First-principles data

Formula, Symmetry, Method, Remark, Result
cubic LaPt2 (111) on cubic BaSe (100), -, r²SCAN+rVV10, this method failed a lab check: work of separation, work of separation 1.16 J/m²
"cubic ZnSe (111)A on trigonal CaCd2Sb2 (0001), fit 2", -, r²SCAN+rVV10, -, work of separation 0.598 J/m²; d_min (film–substrate) 2.81 Å; dipole potential step across the interface 0.405 eV
bcc Na (100) deposited on cubic SrO (100), -, r²SCAN+rVV10 with HSE06 band edges, this method failed a lab check: a barrier's change between two metals on one substrate, electron Schottky barrier 1.06 eV; hole Schottky barrier 3.71 eV
Ru3ZnGaAl, P4mm, r2SCAN, -, mass density 9.60 g/cc; decomposition energy (negative if stable) 79 meV/atom; atomization energy per atom 4.77 eV atom⁻¹; N(E_F) 0.82 per eV per atom
Mn4Co5Al, P4/mmm, r2SCAN, -, largest atomic magnetic moment 3.11 μ_B; magnetisation μ_0M 0.00 T; magnitude of the spin polarisation P at the Fermi energy 0.00 %; min(E_non-FM) − E_FM -4 meV per magnetic atom
cubic RbI (110)/TiO2 (101) (I41/amd) heterojunction, -, r²SCAN+rVV10 with HSE06 band edges, -, VBO (RbI − TiO2) 2.07 eV; CBO (RbI − TiO2) 3.09 eV
bilayer CuBiP2Se6 (group 148), -, r²SCAN+rVV10, this method failed a lab check: work of separation, work of separation 0.265 J/m²
Tl3Ga5O12, Pc, r²SCAN+rVV10, -, K_0 120 GPa